Relaxed structures from a DFT study of interstitial H near the interface of ZrO2/SiO2 on Si(001)

They can include metastable forms and reference structures, such as a clean host or a free molecule. Learned potentials proposed many of the starting structures, and made any amorphous part.

A periodic cell (H5O130Si122Zr33, charge -1), relaxed in r2SCAN:
290
Lattice="10.8885 0 0 0 10.8885 0 1.0815 -0.3679 38.1182" pbc="T T T"
O 2.868 2.742 0.183
O 8.327 8.127 0.24
Si 4.046 3.87 0.302
Si 9.469 9.285 0.287
Si 1.601 1.746 0.435
Si 2.009 7.056 0.395
Si 4.113 9.396 0.446
Si 7.205 6.985 0.517
Si 7.521 1.809 0.58
Si 9.194 3.589 0.629
Si 2.833 0.062 1.637
Si 0.25 8.159 1.565
Si 8.49 0.033 1.738
Si 5.686 2.791 1.671
Si 3.037 5.472 1.742
Si 8.314 5.394 1.818
Si 5.641 8.205 1.773
Si 0.111 2.771 1.88
Si 4.283 1.386 2.998
Si 9.793 6.802 3.02
Si 1.539 9.538 3.024
Si 1.572 4.165 3.095
Si 7.044 9.583 3.074
Si 9.791 1.302 3.221
Si 6.936 4.109 3.183
Si 4.349 6.81 3.155
Si 5.637 0.034 4.411
Si 2.938 2.744 4.402
Si 2.919 8.195 4.415
Si 8.412 8.172 4.395
Si 8.357 2.712 4.469
Si 0.222 5.495 4.465
Si 0.264 10.841 4.521
Si 5.652 5.471 4.56
Si 1.616 1.376 5.816
Si 6.989 1.367 5.813
Si 4.26 4.084 5.832
Si 9.743 4.095 5.805
Si 1.575 6.848 5.812
Si 7.066 6.84 5.832
Si 4.294 9.547 5.793
Si 9.743 9.5 5.826
Si 8.368 -0.003 7.147
Si 2.958 0.02 7.192
Si 0.222 2.729 7.164
Si 5.644 2.732 7.172
Si 2.916 5.472 7.167
Si 8.4 5.451 7.195
Si 0.212 8.159 7.197
Si 5.669 8.192 7.169
Si 9.725 1.359 8.51
Si 1.569 4.113 8.529
Si 7.008 4.082 8.533
Si 4.303 6.808 8.526
Si 1.578 9.528 8.534
Si 7.035 9.545 8.541
Si 4.322 1.379 8.559
Si 9.752 6.806 8.573
Si 5.699 0.023 9.908
Si 11.064 -0.024 9.867
Si 8.356 2.703 9.889
Si 2.961 2.781 9.877
Si 5.655 5.443 9.9
Si 11.102 5.438 9.925
Si 2.958 8.177 9.893
Si 8.374 8.172 9.918
Si 1.569 1.375 11.117
Si 9.691 4.075 11.242
Si 4.359 9.532 11.238
Si 7.035 1.355 11.328
Si 4.326 4.101 11.315
Si 1.592 6.816 11.257
Si 6.997 6.808 11.267
Si 9.714 9.531 11.308
Si 2.97 0.077 12.449
Si 11.069 2.646 12.484
Si 8.341 5.446 12.624
Si 2.971 5.51 12.648
Si 11.117 8.166 12.622
Si 8.337 -0.045 12.739
Si 5.685 2.723 12.705
Si 5.686 8.177 12.673
Si 1.542 4.032 13.759
Si 1.673 9.597 13.798
Si 4.287 1.302 13.977
Si 9.793 1.311 13.979
Si 9.742 6.8 13.973
Si 7.015 4.109 14.09
Si 4.259 6.916 14.09
Si 7.01 9.472 14.199
Si 2.636 2.509 15.122
Si 10.95 5.172 15.122
Si 0.564 0.168 15.226
Si 8.735 2.949 15.248
Si 3.284 8.766 15.277
Si 5.104 10.392 15.288
Si 5.844 5.761 15.367
Si 8.252 7.833 15.502
O 1.571 1.383 15.642
O 9.856 4.069 15.712
O 7.064 6.758 15.8
H 0.864 5.803 16.191
O 3.069 3.306 16.463
O 8.196 2.167 16.573
O 11.221 10.242 16.629
H 5.382 -0.058 16.685
O 2.501 8.643 16.738
O 5.083 5.437 16.768
O 8.936 8.088 16.971
Si 1.302 9.353 17.612
O 6.5 3.601 17.858
Si 2.598 3.354 18.02
O 10.05 5.892 17.98
Si 7.854 2.731 18.062
O 1.074 3.957 18.108
Si 5.317 4.661 18.167
Si 9.798 7.478 18.226
O 11.236 8.223 18.261
O 9.232 3.467 18.544
O 2.671 1.87 18.622
O 3.842 4.188 18.679
Si 10.512 4.491 18.688
O 1.999 10.24 18.761
O 7.36 1.558 19.028
O 5.955 5.581 19.33
Si 2.133 0.729 19.632
O 8.987 7.683 19.632
O 6.669 10.054 19.936
O 0.653 1.216 20.073
O 9.18 0.248 20.236
Si 7.569 0.501 20.23
O 10.75 4.782 20.243
O 3.058 0.557 20.928
Si 6.406 5.211 20.852
Si 10.329 0.993 21.091
O 7.856 4.575 21.113
Si 9.242 7.984 21.221
Zr 6.001 8.818 21.331
O 10.483 8.9 21.443
O 5.319 4.176 21.483
O 6.383 6.684 21.547
O 7.248 1.064 21.694
O 3.288 5.765 21.689
O 9.968 2.406 21.854
Zr 9.767 4.447 21.885
O 4.132 8.238 21.946
O 7.913 8.611 22.03
O 2.903 3.142 22.127
O 9.369 6.608 22.128
Si 3.912 4.374 22.232
O 1.536 7.627 22.235
O 10.711 0.18 22.443
Si 3.019 7.164 22.435
O 5.41 10.265 22.616
Zr 3.219 1.112 22.88
Zr 0.668 9.208 23.143
O 11.322 4.753 23.226
O 2.522 9.972 23.306
Zr 7.606 6.647 23.379
O 5.156 1.956 23.532
Zr 6.704 0.781 23.6
O 1.435 1.794 23.595
O 3.874 4.627 23.883
O 6.475 5.039 23.914
O 8.867 4.876 24
Zr 10.389 1.502 24.07
O 8.408 2.041 24.071
O 3.341 7.202 24.108
O 5.889 7.629 24.09
H 3.332 2.481 24.232
Zr 4.409 9.203 24.151
Zr 1.893 3.711 24.298
O 11.462 7.829 24.74
Zr 10.459 6.003 24.8
O 8.73 7.474 24.849
O 10.65 10.584 24.879
O 3.716 0.34 25.048
O 6.199 10.122 24.979
Zr 7.493 3.625 25.11
Zr 5.022 5.963 25.06
O 11.004 3.046 25.384
O 6.595 1.661 25.647
O 1.395 5.475 25.564
Zr 4.509 2.252 25.651
O 5.576 4.032 26.037
Zr 2.13 7.321 26.111
O 3.701 8.787 26.085
O 2.675 3.057 26.165
O 6.692 6.3 26.429
O 3.775 6.062 26.644
O 8.543 9.796 26.606
O 9.788 6.022 26.695
Zr 8.282 7.622 26.849
Zr 6.726 -0.197 26.854
Zr 10.476 10.381 26.918
O 1.439 0.775 26.996
O 7.976 3.769 27.027
O 1.28 9.125 26.993
Zr 3.027 10.5 26.97
O 9.889 1.441 27.172
Zr 0.924 2.731 27.299
O 4.677 0.893 27.41
O 6.456 8.836 27.694
Zr 6.481 4.943 27.998
O 9.979 8.022 28.086
O 1.851 6.864 28.187
O 7.228 1.14 28.34
O 10.352 3.941 28.346
Zr 8.852 2.498 28.518
O 2.17 3.841 28.535
O 4.866 3.715 28.606
Zr 3.352 5.495 28.64
O 8.027 6.211 28.664
Zr 9.963 5.908 28.844
O 5.209 6.422 29.002
O 2.819 9.679 28.959
Zr 0.858 8.549 29.11
O 10.615 10.356 29.053
Zr 5.558 1.902 29.322
O 0.885 1.896 29.533
Zr 5.769 8.359 29.538
O 7.266 3.49 29.552
O 5.37 10.516 29.817
O 3.688 1.522 30.038
O 11.016 7.024 30.272
O 9.229 1.887 30.447
Zr 2.333 3.001 30.388
O 2.904 5.17 30.567
O 7.391 8.25 30.553
Zr 3.545 10.363 30.663
Zr 10.875 0.522 30.756
O 9.531 4.679 30.943
O 1.032 9.414 31.042
O 4.41 8.503 31.092
O 5.828 2.514 31.419
Zr 7.904 3.271 31.547
O 1.94 0.926 31.811
O 1.043 3.733 31.869
Si 7.699 8.454 32.122
Si 10.563 4.552 32.163
O 3.509 3.418 32.266
O 7.062 4.97 32.264
Zr 11.168 7.946 32.31
O 9.167 7.923 32.411
O 9.863 0.08 32.469
O 2.406 7.263 32.471
O 7.422 9.997 32.51
Zr 2.517 5.227 32.65
Si 4.833 2.628 32.702
O 7.819 1.75 32.834
O 11.213 5.882 32.802
O 3.188 9.884 32.913
O 6.514 7.624 32.956
Si 8.393 0.275 33.11
O 4.258 1.162 33.121
Si 2.744 0.526 33.183
O 4.735 5.978 33.186
Zr 4.075 8.014 33.168
O 9.78 3.644 33.3
Si 6.381 5.975 33.291
O 5.447 3.343 34.045
O 11.201 8.756 34.145
O 1.922 0.823 34.514
O 2.409 5.237 34.63
O 8.259 0.096 34.741
O 7.201 5.862 34.705
Si 9.993 3.477 34.941
O 3.409 7.65 35.044
O 11.514 2.921 35.307
O 8.803 2.54 35.478
O 9.644 4.943 35.526
O 9.256 7.498 35.459
Si 1.961 1.988 35.644
O 3.491 2.575 35.553
Si 5.119 2.825 35.565
Si 2.431 6.486 35.648
Si 10.753 8.17 35.567
O 6.207 1.602 35.733
Si 8.488 6.088 35.676
Si 7.82 1.272 35.752
O 11.818 7.021 35.967
O 5.444 3.826 36.824
O 10.795 9.254 36.816
O 1.873 1.285 37.111
O 2.862 5.901 37.113
O 7.853 6.026 37.178
O 8.163 0.795 37.255
H 10.775 3.652 37.429
H 5.848 9.6 37.356
O 4.114 7.891 38.094

A periodic cell (H5O130Si122Zr33, net moment 1 μB), relaxed in r2SCAN:
290
Lattice="10.8885 0 0 0 10.8885 0 1.0815 -0.3679 38.1182" pbc="T T T"
O 2.851 2.728 0.168
O 8.313 8.109 0.232
Si 4.032 3.852 0.307
Si 9.458 9.264 0.302
Si 1.592 1.726 0.441
Si 2.001 7.038 0.406
Si 4.098 9.378 0.438
Si 7.203 6.961 0.53
Si 7.514 1.795 0.589
Si 9.185 3.577 0.625
Si 2.828 0.047 1.637
Si 0.243 8.144 1.573
Si 8.483 0.021 1.746
Si 5.676 2.779 1.673
Si 3.032 5.459 1.749
Si 8.314 5.38 1.829
Si 5.631 8.192 1.766
Si 0.103 2.763 1.876
Si 4.272 1.379 2.999
Si 9.785 6.795 3.029
Si 1.53 9.532 3.027
Si 1.56 4.158 3.097
Si 7.03 9.574 3.072
Si 9.784 1.299 3.223
Si 6.926 4.101 3.185
Si 4.342 6.806 3.157
Si 5.628 0.032 4.411
Si 2.929 2.741 4.402
Si 2.913 8.193 4.416
Si 8.402 8.171 4.397
Si 8.349 2.71 4.471
Si 0.217 5.493 4.471
Si 0.258 10.841 4.521
Si 5.647 5.47 4.561
Si 1.606 1.379 5.817
Si 6.979 1.369 5.813
Si 4.249 4.088 5.829
Si 9.732 4.098 5.806
Si 7.056 6.843 5.834
Si 1.567 6.852 5.814
Si 9.732 9.505 5.824
Si 4.283 9.55 5.794
Si 8.361 0.006 7.145
Si 2.951 0.028 7.191
Si 0.214 2.737 7.163
Si 5.635 2.74 7.169
Si 2.91 5.48 7.166
Si 8.392 5.46 7.195
Si 0.204 8.169 7.194
Si 5.661 8.2 7.168
Si 9.714 1.373 8.509
Si 1.56 4.127 8.525
Si 6.996 4.095 8.53
Si 4.292 6.821 8.525
Si 1.566 9.542 8.531
Si 7.025 9.558 8.538
Si 4.311 1.393 8.557
Si 9.741 6.821 8.571
Si 5.693 0.041 9.902
Si 11.055 -0.005 9.865
Si 8.347 2.722 9.886
Si 2.952 2.799 9.874
Si 5.647 5.46 9.896
Si 11.096 5.458 9.92
Si 2.948 8.195 9.889
Si 8.366 8.192 9.915
Si 1.556 1.399 11.115
Si 9.681 4.101 11.233
Si 4.348 9.556 11.23
Si 7.024 1.377 11.323
Si 4.314 4.122 11.31
Si 1.581 6.839 11.254
Si 6.985 6.831 11.26
Si 9.703 9.556 11.305
Si 2.964 0.106 12.441
Si 11.056 2.677 12.479
Si 2.962 5.535 12.642
Si 8.336 5.478 12.616
Si 11.107 8.194 12.618
Si 8.328 -0.016 12.737
Si 5.677 2.749 12.698
Si 5.676 8.205 12.663
Si 1.526 4.066 13.755
Si 1.663 9.632 13.788
Si 4.276 1.335 13.972
Si 9.775 1.351 13.978
Si 9.726 6.839 13.971
Si 7.009 4.141 14.076
Si 4.247 6.949 14.08
Si 6.995 9.505 14.19
Si 2.624 2.545 15.111
Si 10.934 5.212 15.115
Si 0.555 0.214 15.205
Si 8.723 2.995 15.251
Si 5.843 5.797 15.341
Si 3.274 8.801 15.264
Si 5.091 10.424 15.282
Si 8.232 7.874 15.497
O 1.566 1.419 15.653
O 9.843 4.114 15.728
O 7.055 6.788 15.813
H 0.835 5.847 16.194
O 3.06 3.359 16.45
O 8.18 2.235 16.595
O 11.194 10.28 16.605
H 5.369 -0.032 16.682
O 5.076 5.447 16.739
O 2.488 8.687 16.733
O 8.904 8.152 16.979
Si 1.284 9.404 17.58
O 6.502 3.659 17.938
Si 2.586 3.427 17.996
O 10.016 5.98 18.032
Si 7.872 2.803 18.081
O 1.075 4.053 18.104
Si 5.3 4.716 18.151
Si 9.776 7.572 18.23
O 11.222 8.292 18.268
O 2.641 1.949 18.615
O 9.246 3.543 18.559
O 3.832 4.242 18.683
Si 10.516 4.573 18.685
O 1.96 10.31 18.734
O 7.445 1.633 19.082
O 5.895 5.686 19.308
Si 2.057 0.803 19.578
O 8.991 7.84 19.655
O 11.443 1.302 19.971
O 6.618 10.245 20.115
O 10.765 4.832 20.254
Si 7.508 0.705 20.391
O 9.09 0.354 20.572
Si 6.409 5.354 20.799
O 2.957 0.623 20.901
O 7.837 4.665 21.072
Si 10.387 1.1 21.154
Si 9.22 8.109 21.244
Zr 5.961 8.971 21.45
O 5.326 4.316 21.539
O 6.397 6.799 21.533
O 10.416 9.055 21.575
O 3.232 5.864 21.652
O 7.046 1.39 21.77
Zr 9.751 4.547 21.869
O 4.12 8.32 21.904
O 10.037 2.492 21.975
O 9.359 6.702 22.1
O 7.894 8.686 22.112
O 2.872 3.207 22.152
Si 3.841 4.472 22.182
O 1.532 7.733 22.243
O 11.057 0.345 22.429
Si 3.017 7.267 22.435
O 5.245 10.475 22.699
Zr 3.237 1.069 22.828
H 6.079 4.512 22.994
O 11.325 4.841 23.226
Zr 0.688 9.279 23.202
Zr 7.646 6.797 23.383
O 2.577 10.019 23.415
Zr 6.58 1.036 23.703
O 6.463 5.031 23.738
O 1.679 1.851 23.839
O 4.799 2.048 23.822
O 3.858 4.722 23.832
O 8.845 4.963 23.95
Zr 10.505 1.553 24.089
O 3.351 7.277 24.109
O 5.898 7.681 24.089
O 8.514 1.942 24.205
Zr 1.917 3.849 24.251
Zr 4.432 9.311 24.3
Zr 10.446 6.027 24.84
O 11.477 7.844 24.773
O 8.777 7.519 24.867
O 10.709 10.61 24.865
O 6.266 10.168 24.976
Zr 7.595 3.595 25.077
Zr 5.012 5.993 25.078
O 3.761 0.308 25.31
O 11.026 3.142 25.357
O 1.41 5.495 25.58
O 6.599 1.639 25.817
O 5.627 4.07 25.905
O 2.748 3.068 26.011
Zr 4.603 2.242 26.078
Zr 2.131 7.343 26.117
O 3.737 8.728 26.19
O 6.761 6.217 26.304
O 3.778 6.028 26.621
O 8.627 9.739 26.647
O 9.777 5.979 26.709
Zr 6.803 -0.26 26.882
Zr 8.304 7.583 26.897
Zr 10.521 10.432 26.932
O 1.51 0.804 27.049
O 1.272 9.118 27.039
O 9.964 1.483 27.142
O 7.977 3.657 27.081
Zr 3.045 10.437 27.095
Zr 0.957 2.748 27.255
O 4.798 0.687 27.582
O 6.51 8.736 27.71
Zr 6.495 4.802 27.908
O 5.008 3.3 28.228
O 1.874 6.858 28.201
O 9.952 7.91 28.186
O 7.373 1 28.41
O 10.417 3.924 28.356
O 2.316 3.716 28.479
Zr 8.902 2.456 28.569
Zr 3.289 5.487 28.642
O 7.972 6.145 28.635
Zr 9.914 5.849 28.921
O 5.198 6.249 28.969
O 10.601 10.333 29.047
O 2.791 9.61 29.071
Zr 11.697 8.507 29.168
Zr 5.672 1.724 29.39
O 0.875 1.863 29.556
O 7.263 3.407 29.578
Zr 5.801 8.201 29.553
O 5.46 10.4 29.902
O 3.742 1.438 30.055
O 11.048 6.924 30.3
Zr 2.355 2.897 30.395
O 9.248 1.864 30.5
O 2.944 5.048 30.547
O 7.395 8.108 30.594
Zr 3.633 10.287 30.716
Zr 10.874 0.473 30.799
O 9.518 4.65 30.929
O 4.435 8.373 31.077
O 0.904 9.351 31.086
O 5.811 2.493 31.436
Zr 7.891 3.222 31.592
O 1.947 0.854 31.812
O 1.034 3.679 31.835
Si 10.554 4.487 32.149
Si 7.691 8.368 32.163
O 3.473 3.325 32.303
O 7.069 4.932 32.281
Zr 11.152 7.865 32.367
O 9.85 0.059 32.501
O 2.403 7.178 32.46
O 9.155 7.827 32.454
O 7.431 9.922 32.502
Si 4.82 2.563 32.726
Zr 2.499 5.146 32.672
O 7.767 1.674 32.833
O 11.204 5.796 32.827
O 3.196 9.805 32.891
O 6.492 7.565 33.001
Si 8.369 0.214 33.13
O 4.27 1.073 33.104
Si 2.748 0.451 33.189
O 4.728 5.897 33.199
Zr 4.073 7.922 33.185
O 9.755 3.569 33.266
Si 6.373 5.908 33.327
O 5.439 3.285 34.055
O 11.196 8.708 34.167
O 1.931 0.745 34.519
O 2.399 5.181 34.638
O 7.189 5.796 34.734
O 8.217 0.033 34.753
Si 9.977 3.41 34.922
O 3.392 7.587 35.039
O 11.5 2.848 35.267
O 8.78 2.479 35.446
O 3.476 2.522 35.534
O 9.639 4.882 35.492
O 9.249 7.442 35.463
Si 1.95 1.926 35.641
Si 5.103 2.78 35.584
Si 10.74 8.122 35.594
O 6.186 1.553 35.748
Si 8.489 6.028 35.692
Si 2.416 6.428 35.667
Si 7.797 1.221 35.766
O 11.803 6.963 35.969
O 5.428 3.799 36.819
O 10.793 9.217 36.822
O 1.86 1.246 37.112
O 2.857 5.862 37.126
O 7.872 5.965 37.194
O 8.161 0.766 37.265
H 5.827 9.581 37.344
H 10.753 3.634 37.416
O 4.097 7.874 38.079

A periodic cell (H5O130Si122Zr33, charge -1), relaxed in r2SCAN:
290
Lattice="10.8885 0 0 0 10.8885 0 1.0815 -0.3679 38.1182" pbc="T T T"
O 2.858 2.75 0.189
O 8.312 8.134 0.246
Si 4.041 3.873 0.303
Si 9.462 9.283 0.296
Si 1.597 1.749 0.444
Si 2.002 7.054 0.399
Si 4.1 9.4 0.443
Si 7.198 6.985 0.52
Si 7.515 1.811 0.588
Si 9.186 3.593 0.63
Si 2.826 0.067 1.639
Si 0.242 8.158 1.568
Si 8.485 0.037 1.744
Si 5.678 2.796 1.673
Si 3.033 5.476 1.745
Si 8.307 5.398 1.821
Si 5.63 8.209 1.769
Si 0.102 2.778 1.882
Si 4.272 1.395 2.998
Si 9.781 6.809 3.023
Si 1.527 9.545 3.023
Si 1.561 4.174 3.095
Si 7.03 9.59 3.071
Si 9.781 1.312 3.223
Si 6.924 4.118 3.182
Si 4.339 6.82 3.155
Si 5.624 0.043 4.409
Si 2.925 2.753 4.4
Si 2.907 8.205 4.413
Si 8.399 8.182 4.394
Si 0.253 -0.038 4.519
Si 8.344 2.723 4.467
Si 0.21 5.505 4.465
Si 5.641 5.481 4.559
Si 1.601 1.388 5.814
Si 6.974 1.38 5.808
Si 4.245 4.097 5.828
Si 9.727 4.108 5.801
Si 1.561 6.863 5.809
Si 7.051 6.852 5.83
Si 9.728 9.514 5.821
Si 4.278 9.559 5.79
Si 8.354 0.014 7.139
Si 2.942 0.033 7.188
Si 0.205 2.743 7.157
Si 5.627 2.745 7.166
Si 2.902 5.488 7.16
Si 8.384 5.465 7.191
Si 5.653 8.206 7.164
Si 11.085 8.175 7.191
Si 9.706 1.378 8.504
Si 1.551 4.132 8.516
Si 6.987 4.1 8.526
Si 4.283 6.826 8.522
Si 1.559 9.545 8.53
Si 7.017 9.564 8.529
Si 4.304 1.394 8.553
Si 9.733 6.825 8.566
Si 5.68 0.035 9.898
Si 11.044 -0.004 9.861
Si 8.333 2.722 9.881
Si 2.942 2.802 9.863
Si 5.635 5.463 9.893
Si 11.088 5.458 9.911
Si 2.938 8.195 9.89
Si 8.354 8.196 9.905
Si 1.55 1.399 11.103
Si 9.669 4.103 11.221
Si 4.341 9.548 11.237
Si 7.01 1.371 11.316
Si 4.299 4.122 11.303
Si 1.57 6.834 11.251
Si 6.973 6.84 11.253
Si 9.69 9.554 11.298
Si 2.955 0.106 12.434
Si 11.043 2.674 12.459
Si 2.948 5.53 12.644
Si 8.329 5.489 12.597
Si 11.092 8.189 12.61
Si 8.309 -0.027 12.73
Si 5.656 2.741 12.683
Si 5.661 8.19 12.68
Si 1.505 4.059 13.744
Si 1.653 9.624 13.769
Si 4.26 1.333 13.973
Si 9.763 1.346 13.95
Si 6.994 4.147 14.031
Si 9.712 6.838 13.971
Si 4.232 6.924 14.105
Si 6.983 9.495 14.201
Si 2.592 2.534 15.105
Si 10.918 5.205 15.111
Si 0.527 0.193 15.184
Si 8.697 2.999 15.194
Si 3.254 8.795 15.26
Si 5.074 10.419 15.282
Si 5.83 5.751 15.361
Si 8.215 7.854 15.514
O 1.542 1.393 15.632
O 9.815 4.106 15.688
O 7.029 6.771 15.791
H 0.81 5.832 16.2
O 3.002 3.368 16.431
O 8.097 2.234 16.494
O 11.142 10.236 16.561
H 5.348 -0.037 16.682
O 2.456 8.683 16.715
O 5.135 5.335 16.766
O 8.872 8.091 17
Si 1.226 9.369 17.559
Si 7.837 2.68 18.034
Si 2.53 3.404 17.987
O 6.418 3.466 18.031
O 1.021 4.023 18.098
O 9.98 5.908 18.053
Si 5.288 4.61 18.203
O 11.196 8.224 18.223
Si 9.75 7.5 18.252
O 2.558 1.904 18.544
O 9.193 3.46 18.489
O 3.781 4.196 18.674
Si 10.45 4.487 18.708
O 1.856 10.29 18.714
O 7.556 1.368 18.889
O 5.901 5.57 19.344
Si 1.985 0.787 19.552
O 8.998 7.764 19.678
O 11.393 1.307 20
O 6.663 10.042 19.98
Si 7.522 0.516 20.257
O 10.672 4.67 20.283
O 9.1 0.221 20.579
O 2.943 0.6 20.821
Si 6.366 5.201 20.865
O 7.817 4.538 21.061
Si 10.356 1.007 21.195
Si 9.2 8.002 21.283
Zr 5.951 8.825 21.366
O 6.957 1.283 21.538
O 5.292 4.15 21.508
O 6.37 6.665 21.565
O 10.398 8.939 21.631
O 3.267 5.746 21.707
O 4.093 8.21 21.749
Zr 9.653 4.422 21.922
O 9.957 2.36 22.068
O 9.316 6.584 22.122
O 7.865 8.589 22.089
O 2.842 3.158 22.177
O 1.535 7.619 22.232
Si 3.894 4.365 22.26
O 11.121 0.246 22.409
Si 3.034 7.182 22.398
O 5.375 10.296 22.638
Zr 3.168 1.03 22.757
O 11.268 4.796 23.219
Zr 0.737 9.188 23.195
O 2.639 9.937 23.285
H 7.36 2.815 23.444
Zr 7.577 6.729 23.406
Zr 6.712 0.93 23.506
O 4.799 1.919 23.7
O 1.671 1.78 23.817
O 3.831 4.606 23.913
O 6.391 5.15 23.896
O 8.81 4.882 24.022
O 8.606 0.767 24.109
Zr 10.478 1.363 24.128
O 3.375 7.232 24.069
O 5.891 7.725 24.122
Zr 1.842 3.789 24.21
Zr 4.424 9.287 24.274
Zr 10.432 6 24.817
O 11.49 7.793 24.782
O 8.763 7.469 24.874
O 11.012 10.499 24.932
O 6.119 10.26 25.029
Zr 7.352 3.768 25.125
Zr 4.979 6.023 25.072
O 3.63 0.267 25.245
O 10.979 3.028 25.33
O 6.666 1.807 25.578
O 1.372 5.433 25.572
Zr 4.542 2.172 25.758
O 2.717 3.009 25.987
O 5.513 4.081 26.049
Zr 2.117 7.289 26.163
O 3.728 8.706 26.167
O 6.718 6.29 26.434
O 3.734 6.03 26.649
O 8.706 9.725 26.553
Zr 6.976 -0.151 26.747
O 9.794 6.002 26.716
Zr 8.336 7.601 26.884
Zr 10.596 10.374 26.947
O 9.943 1.424 27.137
O 7.964 3.755 27.078
O 1.35 9.097 27.085
Zr 3.105 10.451 27.081
O 1.536 0.78 27.155
Zr 0.969 2.727 27.232
O 4.772 0.924 27.454
O 6.569 8.936 27.69
Zr 6.526 4.941 28.046
O 10.021 7.966 28.149
O 1.82 6.785 28.212
O 7.294 1.135 28.319
O 10.421 3.927 28.319
Zr 8.904 2.501 28.515
O 2.274 3.742 28.465
O 4.923 3.719 28.645
Zr 3.384 5.457 28.648
O 8.063 6.198 28.701
Zr 10.01 5.884 28.878
O 5.21 6.462 28.984
O 2.892 9.576 29.069
O 10.658 10.326 29.071
Zr 0.89 8.51 29.175
Zr 5.616 1.864 29.332
Zr 5.804 8.401 29.511
O 0.858 1.906 29.587
O 7.313 3.462 29.579
O 5.43 10.538 29.863
O 3.713 1.497 30.024
O 11.053 6.977 30.321
Zr 2.346 2.963 30.376
O 9.226 1.846 30.456
O 2.862 5.126 30.545
O 7.401 8.235 30.554
Zr 3.613 10.362 30.726
Zr 10.884 0.498 30.783
O 9.581 4.638 30.94
O 4.508 8.517 31.14
O 1.003 9.385 31.092
O 5.861 2.476 31.431
Zr 7.938 3.233 31.565
O 1.967 0.892 31.82
O 1.079 3.691 31.905
Si 7.71 8.428 32.125
O 3.546 3.4 32.245
Si 10.598 4.514 32.175
O 7.093 4.943 32.266
Zr 11.177 7.907 32.343
O 9.178 7.893 32.415
O 9.878 0.075 32.504
O 2.441 7.23 32.46
O 7.441 9.97 32.522
Si 4.856 2.601 32.701
Zr 2.544 5.194 32.658
O 11.236 5.842 32.829
O 7.825 1.723 32.865
O 3.201 9.854 32.941
O 6.536 7.593 32.966
Si 8.402 0.249 33.134
O 4.268 1.136 33.118
Si 2.753 0.498 33.203
O 4.757 5.944 33.186
Zr 4.106 7.982 33.172
O 9.788 3.614 33.302
Si 6.404 5.943 33.292
O 5.455 3.318 34.049
O 11.213 8.74 34.165
O 1.927 0.802 34.527
O 2.425 5.214 34.638
O 7.213 5.831 34.712
O 8.256 0.065 34.764
Si 9.996 3.453 34.945
O 3.427 7.624 35.051
O 11.518 2.903 35.312
O 8.808 2.515 35.485
O 9.651 4.919 35.53
O 9.268 7.475 35.47
O 3.496 2.556 35.555
Si 5.122 2.81 35.57
Si 10.763 8.15 35.583
O 6.208 1.586 35.745
Si 1.964 1.972 35.651
Si 8.497 6.065 35.682
Si 2.445 6.467 35.654
Si 7.82 1.253 35.763
O 11.831 7.001 35.977
O 5.443 3.818 36.823
O 10.802 9.24 36.826
O 1.872 1.276 37.12
O 2.871 5.884 37.122
O 7.858 6.012 37.183
O 8.159 0.785 37.27
H 10.768 3.656 37.43
H 5.83 9.604 37.351
O 4.097 7.897 38.095
